{"compound": "Cu substituting for Sc at the Σ5 (310)[001] symmetric tilt grain boundary in L12 Al3Sc", "system": "0.95 solute atoms per nm²", "method": "PBEsol", "remark": "not checked against measurements", "segregation energy at the most favorable site relative to the corresponding bulk Al3Sc site, negative if segregating [eV]": -0.91}